detailed balance with unit sticking on optB88-vdW//rev-vdW-DF2 predicts that adsorbed N2 on the Ru/Si-terminated (110) surface of CsCl-type RuSi (remark: the same calculation in rev-vdW-DF2 missed its lab check on binding energies) has a log10(k_des/s⁻¹) at 200 °C of 10.4, a log10(k_des/s⁻¹) at 300 °C of 11.2 and a log10(k_des/s⁻¹) at 400 °C of 11.7.
detailed balance with unit sticking on r2SCAN+rVV10//rev-vdW-DF2 predicts that CH3CH2CHCH2 on Rh(111) (remark: the same calculation in rev-vdW-DF2 missed its lab check on binding energies; the slab's lower magnetic state isn't used) has a log10(k_des/s⁻¹) at 200 °C of -0.7, a log10(k_des/s⁻¹) at 300 °C of 2.5 and a log10(k_des/s⁻¹) at 400 °C of 4.6.
detailed balance with unit sticking on r2SCAN+rVV10//rev-vdW-DF2 predicts that AlH2I on the mixed aluminum/cobalt-terminated CoAl (110) surface (remark: the same calculation in rev-vdW-DF2 missed its lab check on binding energies; some starts fell apart, so it may be short-lived; the slab's lower magnetic state isn't used) has a log10(k_des/s⁻¹) at 200 °C of -27.1, a log10(k_des/s⁻¹) at 300 °C of -19.6 and a log10(k_des/s⁻¹) at 400 °C of -14.3.
detailed balance with unit sticking on rev-vdW-DF2 predicts that C2H6 on Pt(111) (remark: this method missed its lab check on binding energies) has a log10(k_des/s⁻¹) at 200 °C of 11.2, a log10(k_des/s⁻¹) at 300 °C of 11.6 and a log10(k_des/s⁻¹) at 400 °C of 11.9.
detailed balance with unit sticking on rev-vdW-DF2 gives CH3CCH adsorbed on Mo/Si-terminated tetragonal MoSi2(110) (remark: this method missed its lab check on binding energies) a log10(k_des/s⁻¹) at 200 °C of -12.8, a log10(k_des/s⁻¹) at 300 °C of -7.5 and a log10(k_des/s⁻¹) at 400 °C of -3.7.
detailed balance with unit sticking on rev-vdW-DF2 gives CpH adsorbed on Si-terminated IrSi(011) (axes b < a < c) (remark: this method missed its lab check on binding energies) a log10(k_des/s⁻¹) at 200 °C of -0.7, a log10(k_des/s⁻¹) at 300 °C of 2.7 and a log10(k_des/s⁻¹) at 400 °C of 5.0.
detailed balance with unit sticking on optB88-vdW//rev-vdW-DF2 predicts that PF3 on Si-terminated CoSi2(111) (remark: the same calculation in rev-vdW-DF2 missed its lab check on binding energies) has a log10(k_des/s⁻¹) at 200 °C of 5.4, a log10(k_des/s⁻¹) at 300 °C of 7.4 and a log10(k_des/s⁻¹) at 400 °C of 8.7.
detailed balance with unit sticking on optB88-vdW//rev-vdW-DF2 gives Co(iPr-dad)2 adsorbed on Co/Si-terminated CoSi(100) (iPr-dad: 1,4-diisopropyl-1,4-diazabutadiene) (remark: the same calculation in rev-vdW-DF2 missed its lab check on binding energies; an adsorbed state has a lower form, perhaps behind a barrier) a log10(k_des/s⁻¹) at 200 °C of -1.3, a log10(k_des/s⁻¹) at 300 °C of 2.9 and a log10(k_des/s⁻¹) at 400 °C of 5.8.
detailed balance with unit sticking on r2SCAN+rVV10//rev-vdW-DF2 gives C2H6 adsorbed on N-terminated ε-TaN(10-11) (remark: the same calculation in rev-vdW-DF2 missed its lab check on binding energies) a log10(k_des/s⁻¹) at 200 °C of 8.4, a log10(k_des/s⁻¹) at 300 °C of 9.6 and a log10(k_des/s⁻¹) at 400 °C of 10.3.
detailed balance with unit sticking on rev-vdW-DF2 gives Hacac adsorbed on Al/Ir-terminated IrAl(110) (Hacac: acetylacetone (enol)) (remark: this method missed its lab check on binding energies) a log10(k_des/s⁻¹) at 200 °C of 4.3, a log10(k_des/s⁻¹) at 300 °C of 7.0 and a log10(k_des/s⁻¹) at 400 °C of 8.8.
detailed balance with unit sticking on RPBE//rev-vdW-DF2 predicts that atomic I adsorbed on Si-terminated ZrSi2(021) (axes c < a < b) (remark: the same calculation in rev-vdW-DF2 missed its lab check on binding energies) has a log10(k_des/s⁻¹) at 200 °C of -11.3, a log10(k_des/s⁻¹) at 300 °C of -6.9 and a log10(k_des/s⁻¹) at 400 °C of -3.8.
detailed balance with unit sticking on rev-vdW-DF2 gives adsorbed atomic Cl on Si-terminated TaSi2(10-12) (remark: this method missed its lab check on binding energies) a log10(k_des/s⁻¹) at 200 °C of -23.7, a log10(k_des/s⁻¹) at 300 °C of -17.0 and a log10(k_des/s⁻¹) at 400 °C of -12.3.
detailed balance with unit sticking on r2SCAN+rVV10//rev-vdW-DF2 gives SiHF3 on Ir(111) (remark: the same calculation in rev-vdW-DF2 missed its lab check on binding energies) a log10(k_des/s⁻¹) at 200 °C of 12.0, a log10(k_des/s⁻¹) at 300 °C of 12.4 and a log10(k_des/s⁻¹) at 400 °C of 12.7.
detailed balance with unit sticking on optB88-vdW//rev-vdW-DF2 predicts that HI adsorbed on the Si-terminated (112) surface of tetragonal WSi2 (remark: the same calculation in rev-vdW-DF2 missed its lab check on binding energies; some starts fell apart, so it may be short-lived) has a log10(k_des/s⁻¹) at 200 °C of 11.2, a log10(k_des/s⁻¹) at 300 °C of 11.7 and a log10(k_des/s⁻¹) at 400 °C of 12.1.
detailed balance with unit sticking on rev-vdW-DF2 gives CH3C(CH3)NH on Al-terminated Al3Ta(110) (remark: this method missed its lab check on binding energies) a log10(k_des/s⁻¹) at 200 °C of 4.1, a log10(k_des/s⁻¹) at 300 °C of 6.2 and a log10(k_des/s⁻¹) at 400 °C of 7.7.
detailed balance with unit sticking on optB88-vdW//rev-vdW-DF2 predicts that SiH3N(C(CH3)(NCH(CH3)2))(CH(CH3)2) adsorbed on Ni/Si-terminated NiSi(111) (remark: the same calculation in rev-vdW-DF2 missed its lab check on binding energies) has a log10(k_des/s⁻¹) at 200 °C of 4.6, a log10(k_des/s⁻¹) at 300 °C of 7.2 and a log10(k_des/s⁻¹) at 400 °C of 9.0.